Simulation summary

PET-OMAD-S (machine-learned potential) gives La$_3$Ru$_2$Ge$_3$ (No. 12) ((010) plane strained biaxially by +2%, remaining dimensions unchanged) a ΔE vs. the undeformed cell of 8.803 meV per atom and an average in-plane normal stress (+ tensile, − compressive) of 2.964 GPa. rSCAN predicts that ordered Cd$_{0.25}$Hg$_{0.25}$Zn$_{0.5}$S (No. 40) (remark: doubtful: it includes the strain energy of another functional's geometry) has an energy per atom referenced to the I-4 atomic arrangement of 13.24 meV per atom. r2SCAN predicts that NbW2S3Te3 (Cm) (remark: doubtful: it includes the strain energy of another functional's geometry) has a formation energy from the elements of -0.6 eV atom⁻¹. WC gives B$_6$NP$_4$As (No. 156) (remark: doubtful: it includes the strain energy of another functional's geometry) a formation energy from the elements of -0.2 eV atom⁻¹. r2SCAN predicts that HfTi$_2$MoC$_2$N$_2$ (No. 5) (ordered C2 structure) has a cell volume per atom of 10 Å³/atom. r2SCAN gives Fr$_3$RbCu$_4$ (No. 47) a cell volume per atom of 40 Å³/atom. r2SCAN+rVV10 gives Ge$_2$Bi$_2$S$_2$Te$_3$ (No. 160) (biaxial ε$_∥$ = +1.6%, (0001) plane) a hole effective mass (harmonic mean over directions) of 0.452 m_0, a ΔE vs. the undeformed cell of 3.476 meV per atom and an average in-plane normal stress (+ tensile, − compressive) of 1.227 GPa. r2SCAN+D3(BJ) predicts that C$_4$H$_{10}$F$_4$PbS$_2$ (No. 14) (remark: doubtful: the result may have an error that comes from the set-up or the analysis) has a CBM effective mass of 6.11 m_0. rSCAN gives Cs$_3$Cl$_2$Br (No. 187) (uniaxial [0001] strain of +0.8%) a calculated E$_g$^dir of 4.942 eV. PBE0-1/3 predicts that Lu3O4Br (P4/mmm) has a calculated E$_g$^dir of 4.514 eV. LDA gives Na$_2$BeGeAs$_2$ (No. 156) a hole effective mass (harmonic mean over directions) of 0.205 m_0, a G$_H$ of 23.82 GPa, a VRH Young's modulus of 60.72 GPa, a single-crystal elastic constant C11 of 130.1 GPa and a single-crystal elastic constant C12 of 32.60 GPa. r2SCAN gives Mg$_3$Pb$_3$Cu$_4$In$_4$ (No. 12) (C2/m configuration, 100% heteroatomic pairs) a N(E) within ~0.4 eV of E$_F$ of 0.326 states/eV per atom.